Computed values

VN(100) on a RbHoS2(0001) substrate by r2SCAN+rVV10 with HSE06 band edges (remark: this method failed a lab check: a barrier's change between two metals on one substrate; 4f levels left out) -> electron barrier 2.87 eV, hole barrier 0.290 eV